First-principles data

Q: What does r2SCAN on HSE06 geometries give for Y incorporated on the Al sublattice adjacent to Ti incorporated on the Al sublattice in aluminum nitride (charge 0, spin 1/2, about Cs symmetry, nucleus: N with 2 Al at 1.84 Å, 1 Ti at 2.01 Å and 1 Y at 2.16 Å, 2.01 Å from the atom with the most spin) (remark: in a test radical the isotropic part was over 25% off the all-electron value)?
A: The a_iso(¹⁴N) is -1.42 MHz and the dipolar hyperfine coupling T of ¹⁴N (A∥ = A_iso + 2T) is 1.85 MHz.